{"formula": "CuCoCrF6", "sg": "P-31c", "xc": "r2SCAN+U", "magnitude of the Co quadrupole coupling constant [MHz]": 95.3, "maximum cobalt nuclear quadrupole resonance (NQR) frequency [MHz]": 20.4, "electric field gradient Vzz at Cr [×10²¹ V/m²]": 0.83, "EFG asymmetry parameter η at the Cr site": 0.00, "magnitude of the Cr quadrupole coupling constant [MHz]": 3.02, "maximum chromium nuclear quadrupole resonance (NQR) frequency [MHz]": 1.51}
{"formula": "O6 Pd1 Pt2 Zn1", "sg": "Cmmm", "xc": "HSE", "calculated min. direct gap [eV]": 2.18, "calculated Eg (with SOC) [eV]": 2.18, "calculated min. direct gap (incl. SOC) [eV]": 2.18}